First-principles data

RPBE + dilute-defect thermodynamics run on YAl2 (Fd-3m, cubic), one extra Y atom, in an Al site, the original Al pushed off it (remark: not checked against measurements) finished: effective formation energy at low temperature (stoichiometric crystal) = 4.72 eV
r2SCAN + dilute-defect thermodynamics run on AlPt (P2_13, cubic), one extra Al atom, in a Pt site, the original Pt pushed off it (remark: not checked against measurements; a host atom left its site as it relaxed; may not be converged with the cell's size) finished: effective formation energy at low temperature (stoichiometric crystal) = 4.80 eV